DFT results

crystal; space group; system; functional; remark; formation energy E_f [eV]
orthorhombic ordered Cd0.5Hg0.5Se0.25Te0.75; Amm2; neutral selenium antisite on the mercury site (Se_{Hg}), 32-atom cell, from the pure elements; TPSS; doubtful: it includes the strain energy of another functional's geometry; 1.3
orthorhombic Y2Ir4RhB4; Fmmm; neutral rhodium antisite on the iridium site (Rh_{Ir}) (site 1 of 2), 33-atom cell, from the pure elements; MACE-MPA-0 (machine-learned potential); -; -0.1
orthorhombic Rb4AuBr3; Cmmm; neutral vacancy on the bromine sublattice (V_{Br}) (site 2 of 2), 32-atom cell, from the pure elements; PET-OMat-S+D3(BJ) (machine-learned potential); -; 4.1
rhombohedral Ru5Co; R32; neutral oxygen in an interstitial position (O_{i}), 24-atom cell, Ru-rich; r2SCAN meta-GGA; doubtful: it includes the strain energy of another functional's geometry; 1.3
cubic ScHf3N4; Pm-3m; neutral vacancy on the hafnium sublattice (V_{Hf}), 32-atom cell, from the pure elements; r2SCAN meta-GGA; doubtful; 2.5
rhombohedral Sc2In2S; R-3m; neutral oxygen in an interstitial position (O_{i}), 35-atom cell, from the pure elements; DFT (PBEsol); -; -3.7
BaAuZnIn; R3m; neutral N interstitial, 32-atom cell, from the pure elements; SevenNet-l3i5 (machine-learned potential); -; 0.1
tetragonal ThOsSi3; I4mm; neutral vacancy on the osmium sublattice (V_{Os}), 25-atom cell, from the pure elements; PET-MAD-S 1.6 (machine-learned potential); -; 2.3